Computed values

Crystal	Space group	Case	Method	Ionization energy [eV]
orthorhombic InGa2AsSb2	Imm2, no. 44	(010) face, d_slab = 12.9 Å	r²SCAN+D4	4.9
monoclinic Cd2Hg2STe3	Cm, no. 8	(010) face, d_slab = 11.2 Å	DFT (PBEsol)	5.2